{"formula": "Cu", "sg": "Fm-3m", "case": "Ag-B pair (Ag on Cu's site and interstitial B), 108-site supercell", "xc": "RPBE on rescaled r2SCAN geometries", "remark": "not checked against measurements; the lone B has another site of nearly the same energy; only an order of magnitude, with no vibrational entropy", "log10 of the equilibrium association constant K = [XY]/([X][Y]) in dilute solution at 100 °C (pair and free-solute concentrations per host atom)": 2.1, "log10 of the equilibrium association constant K = [XY]/([X][Y]) in dilute solution at 400 °C (pair and free-solute concentrations per host atom)": 1.8}
{"formula": "the aqueous cleavage of the Si-N bond of Si(CH2SiH3)(OH)2-NHSiH3 (a cluster model of SiCN) by HF with H3PO4", "case": "3 further explicit waters, etchant at 1 mol/L, its parts already together, associative path", "xc": "ωB97M-V/SMD//B3LYP-D4", "remark": "this method missed its lab check", "electronic energy change on forming the reactant complex from the isolated reactants [kJ/mol]": -46.9, "ΔE_elec of TS1 (Si–F formation, H transfer) vs. separated reactants [kJ/mol]": -32.3, "electronic energy of INT (adduct) relative to infinitely separated reactants [kJ/mol]": -95.1, "ΔE(TS2, Si–N cleavage) relative to separated reactants [kJ/mol]": -78.5, "electronic energy of the product complex relative to the isolated reactants [kJ/mol]": -129.5}